Calculated properties

SrBr₃ in No. 59 by r2SCAN+rVV10 => nearest-neighbour Br–Br distance 2.85 Å, d_NN(Sr–Br) 3.12 Å